Computed values

PET-OMAD-S (machine-learned potential) gives AlB2-type NbB2 an atomic volume of 9.1 Å³ per atom.